With DFT-r2SCAN, we obtain for Sc2CuAl [Amm2] a formation enthalpy of -0.32 eV per atom.

Calculations on Ce3Pt5Si [Imma] with DFT-r2SCAN yield a formation enthalpy of -1.19 eV per atom.

Calculations on CaPuO2(SeO3)2 [P-1] with r2SCAN+U yield a formation enthalpy of -2.04 eV per atom.

With DFT-r2SCAN, we obtain for TbNi4B [P6/mmm] a formation enthalpy of -0.48 eV per atom.

Calculations on Rb7Au5H2 [Immm] with DFT-r2SCAN yield a formation enthalpy of -0.25 eV per atom.

With DFT-r2SCAN, we obtain for Y5AuSe4 [I4/m] a formation enthalpy of -1.83 eV per atom.

Calculations on Sr5Al5Sb [P-6m2] with DFT-r2SCAN yield a formation enthalpy of -0.50 eV per atom.

With DFT-r2SCAN, we obtain for V3PdPt4 [Pmmm] a formation enthalpy of -0.55 eV per atom.